DFT results

Compound; Symmetry; Case; Theory; Result
CaZnOSe; Pnma; -; DFT-r2SCAN; "avg. Bader charge (Ca) 1.55 e; avg. Bader charge (Zn) 1.05 e; avg. Bader charge (O) -1.37 e; avg. Bader charge (Se) -1.24 e"
Pd3MgY3; Cmcm, #63; -; DFT-r2SCAN; "reflectivity for light of wavelength 450 nm 37 %; reflectivity for light of wavelength 550 nm 60 %; reflectivity for light of wavelength 633 nm 63 %; reflectivity for light of wavelength 650 nm 64 %"
Ba4HfAs4; P42/nmc; -; r²SCAN+rVV10; "shear modulus 17.1 GPa; E-modulus 45.0 GPa; transverse contraction ratio 0.31; ρ_calc 5.42 g/cm3; bulk modulus −V(∂P/∂V) 40.4 GPa; universal anisotropic index 0.48"
Sn3Pt4Sr2Si; P-4m2, #115; -; DFT-r2SCAN; "hyperbolic window width 0.00 eV; average interband dielectric loss factor ε″ over the 800–2500 nm band 38"
K5AmMo4O16; P2/m; -; DFT-r2SCAN; "unsigned on-site spin magnetic moment (Am, w/ SOC) 5.23 Bohr magnetons; net spin magnetisation including spin-orbit coupling 5.84 μB per formula unit"
Pt6RhRu; P4/mmm, #123; 99Ru Mössbauer resonance; DFT-r2SCAN; "chemical isomer shift of Ru relative to ruthenium metal -0.39 mm/s; eQV_zz(Ru) -0.08 mm/s; electric field gradient Vzz at Ru -1.07 ×10²¹ V/m²; electric field gradient asymmetry η at the ruthenium nucleus 0.96"
AlTaW2O8; P2/c; -; DFT-r2SCAN; "antiferromagnetic-to-paramagnetic transition temperature 155 K; mean-field estimate of the ordering temperature 841 K; paramagnetic Curie temperature θp -1040 K; magnon bandwidth W 280 meV; maximum magnon propagation speed 120 km s⁻¹; spin-wave velocity along the slowest direction 23 km s⁻¹"
Zn6RhMn; Fm-3m, #225; -; DFT-r2SCAN; magnetization M 0.00 μB/atom